- gas-phase reaction Ag(allyl) → Ag + allyl: CCSD(T)//PBE0-D3(BJ) (remark: not checked against measurements; the program warned about an electronic state) bond dissociation enthalpy (BDE) at 298 K 132.4 kJ mol⁻¹
- gas-phase reaction ZnCl(dmae) → ZnCl + dmae, dmae: 2-dimethylaminoethoxo: r²SCAN-D4//PBE0-D3(BJ) (remark: not checked against measurements) bond dissociation enthalpy (BDE) at 298 K 374.0 kJ mol⁻¹
- the gas-phase reaction TiCp2(NH2)2 → TiCp2(NH2) + NH2: ωB97M-V//PBE0-D3(BJ) (remark: not checked against measurements; unsure, as CCSD(T) disagrees) bond dissociation enthalpy (BDE) at 298 K 207.8 kJ mol⁻¹, Gibbs free energy of reaction at 298 K and 1 bar 160 kJ mol⁻¹, Gibbs free energy of reaction at 500 K and 1 bar 127 kJ mol⁻¹, Gibbs free energy of reaction at 700 K and 1 bar 96 kJ mol⁻¹
- gas-phase reaction LaCp2(NCO) → LaCp2 + NCO: PBE0-D3(BJ) (remark: not checked against measurements) bond dissociation enthalpy (BDE) at 298 K 501.3 kJ mol⁻¹, ΔrS(298 K, 1 bar) 132 J/(mol K)
- the gas-phase reaction Si(NMe2)3(OtBu) → Si(NMe2)2(OtBu) + NMe2: ωB97M(2)//PBE0-D3(BJ) (remark: not checked against measurements) bond dissociation enthalpy (BDE) at 298 K 422.8 kJ mol⁻¹
- gas-phase reaction CoF2 → CoF + F: r²SCAN-D4//PBE0-D3(BJ) (remark: the program warned about an electronic state) bond dissociation enthalpy (BDE) at 298 K 528.8 kJ mol⁻¹
- gas-phase reaction In(OiPr) → In + OiPr: ωB97M(2)//PBE0-D3(BJ) (remark: not checked against measurements; spin-orbit coupling is treated only roughly) bond dissociation enthalpy (BDE) at 298 K 345.4 kJ mol⁻¹
- gas-phase reaction Ta(NEt2)5 → Ta(NEt2)4 + NEt2: ωB97M(2)//PBE0-D3(BJ) (remark: not checked against measurements) bond dissociation enthalpy (BDE) at 298 K 276.6 kJ mol⁻¹
- gas-phase reaction CuH → Cu + H: ωB97M-V//PBE0-D3(BJ) (remark: not checked against measurements) bond dissociation enthalpy (BDE) at 298 K 274.6 kJ mol⁻¹, Gibbs free energy of reaction at 298 K and 1 bar 249 kJ mol⁻¹, Gibbs free energy of reaction at 500 K and 1 bar 232 kJ mol⁻¹, Gibbs free energy of reaction at 700 K and 1 bar 213 kJ mol⁻¹
- the gas-phase reaction PPh3 → PPh2 + Ph: ωB97M(2)//PBE0-D3(BJ) (remark: not checked against measurements) bond dissociation enthalpy (BDE) at 298 K 350.0 kJ mol⁻¹
- gas-phase reaction AlMe2(NEtMe) → AlMe2 + NEtMe: CCSD(T)//PBE0-D3(BJ) (remark: not checked against measurements) bond dissociation enthalpy (BDE) at 298 K 401.3 kJ mol⁻¹
- gas-phase reaction MoCl(OiPr)4 → Mo(OiPr)4 + Cl: ωB97M(2)//PBE0-D3(BJ) (remark: a ground state's spin is unsure) bond dissociation enthalpy (BDE) at 298 K 345.0 kJ mol⁻¹
- gas-phase reaction Zr(SiH3)4 → Zr(SiH3)3 + SiH3: ωB97M-V//PBE0-D3(BJ) (remark: not checked against measurements) bond dissociation enthalpy (BDE) at 298 K 221.5 kJ mol⁻¹, Gibbs free energy of reaction at 298 K and 1 bar 178 kJ mol⁻¹, Gibbs free energy of reaction at 500 K and 1 bar 146 kJ mol⁻¹, Gibbs free energy of reaction at 700 K and 1 bar 115 kJ mol⁻¹
- the gas-phase reaction NbF4I → NbF4 + I: CCSD(T)//PBE0-D3(BJ) (remark: not checked against measurements) bond dissociation enthalpy (BDE) at 298 K 205.2 kJ mol⁻¹
- gas-phase reaction MoCl2(OiPr)3 → MoCl2(OiPr)2 + OiPr: r²SCAN-D4//PBE0-D3(BJ) (remark: not checked against measurements) bond dissociation enthalpy (BDE) at 298 K 282.0 kJ mol⁻¹
- the gas-phase reaction GaH2(OtBu) → GaH2 + OtBu: ωB97M(2)//PBE0-D3(BJ) (remark: not checked against measurements) bond dissociation enthalpy (BDE) at 298 K 406.0 kJ mol⁻¹
- gas-phase reaction AsH2(hmds) → AsH2 + hmds, hmds: bis(trimethylsilyl)amido: PBE0-D3(BJ) (remark: not checked against measurements) bond dissociation enthalpy (BDE) at 298 K 279.0 kJ mol⁻¹, ΔrS(298 K, 1 bar) 194 J/(mol K)
- gas-phase reaction GeCl → Ge + Cl: PBE0-D3(BJ) bond dissociation enthalpy (BDE) at 298 K 392.7 kJ mol⁻¹, ΔrS(298 K, 1 bar) 87 J/(mol K)
- gas-phase reaction Cu(hfac)(C2Me2) → Cu(hfac) + butyne, C2Me2: 2-butyne, butyne: 2-butyne, hfac: hexafluoroacetylacetonato: ωB97M(2)//PBE0-D3(BJ) (remark: this method missed its lab check) bond dissociation enthalpy (BDE) at 298 K 184.1 kJ mol⁻¹
- the gas-phase reaction Zr(NMe2)3(hfac) → Zr(NMe2)3 + hfac, hfac: hexafluoroacetylacetonato: r²SCAN-D4//PBE0-D3(BJ) (remark: not checked against measurements) bond dissociation enthalpy (BDE) at 298 K 520.4 kJ mol⁻¹
- gas-phase reaction SiMe3(NSi2H6) → SiMe3 + NSi2H6, NSi2H6: disilylamido: r²SCAN-D4//PBE0-D3(BJ) (remark: not checked against measurements) bond dissociation enthalpy (BDE) at 298 K 449.6 kJ mol⁻¹
- gas-phase reaction Ge(NH2)(NMe2)3 → Ge(NH2)(NMe2)2 + NMe2: CCSD(T)//PBE0-D3(BJ) (remark: not checked against measurements) bond dissociation enthalpy (BDE) at 298 K 318.2 kJ mol⁻¹
- gas-phase reaction SnMe → Sn + Me: CCSD(T)//PBE0-D3(BJ) (remark: spin-orbit coupling is treated only roughly) bond dissociation enthalpy (BDE) at 298 K 203.6 kJ mol⁻¹
- gas-phase reaction GaCl2(acac) → GaCl(acac) + Cl, acac: acetylacetonato: ωB97M(2)//PBE0-D3(BJ) (remark: not checked against measurements) bond dissociation enthalpy (BDE) at 298 K 439.7 kJ mol⁻¹
- the gas-phase reaction TiMeCl3 → TiCl3 + Me: CCSD(T)//PBE0-D3(BJ) bond dissociation enthalpy (BDE) at 298 K 226.5 kJ mol⁻¹
- gas-phase reaction GeMe3(dmae) → GeMe3 + dmae, dmae: 2-dimethylaminoethoxo: ωB97M(2)//PBE0-D3(BJ) (remark: not checked against measurements) bond dissociation enthalpy (BDE) at 298 K 397.8 kJ mol⁻¹
- gas-phase reaction SbMe2(NMe2) → SbMe2 + NMe2: ωB97M-V//PBE0-D3(BJ) (remark: not checked against measurements) bond dissociation enthalpy (BDE) at 298 K 218.5 kJ mol⁻¹, Gibbs free energy of reaction at 298 K and 1 bar 165 kJ mol⁻¹, Gibbs free energy of reaction at 500 K and 1 bar 128 kJ mol⁻¹, Gibbs free energy of reaction at 700 K and 1 bar 92 kJ mol⁻¹
- gas-phase reaction GaMe2(nPr) → GaMe2 + nPr: CCSD(T)//PBE0-D3(BJ) (remark: not checked against measurements) bond dissociation enthalpy (BDE) at 298 K 306.0 kJ mol⁻¹
- gas-phase reaction W(NtBu)2Cl2 → W(NtBu)2Cl + Cl: r²SCAN-D4//PBE0-D3(BJ) bond dissociation enthalpy (BDE) at 298 K 449.5 kJ mol⁻¹
- gas-phase reaction WH5 → WH4 + H: PBE0-D3(BJ) (remark: not checked against measurements) bond dissociation enthalpy (BDE) at 298 K 223.8 kJ mol⁻¹, ΔrS(298 K, 1 bar) 93 J/(mol K)
- gas-phase reaction Al(guan)3 → Al(guan)2 + guan, guan: N,N'-diisopropyl-2-dimethylamidoguanidinato: ωB97M(2)//PBE0-D3(BJ) (remark: not checked against measurements) bond dissociation enthalpy (BDE) at 298 K 442.0 kJ mol⁻¹
- the gas-phase reaction IrCl → Ir + Cl: r²SCAN-D4//PBE0-D3(BJ) (remark: not checked against measurements; spin-orbit coupling is treated only roughly) bond dissociation enthalpy (BDE) at 298 K 355.8 kJ mol⁻¹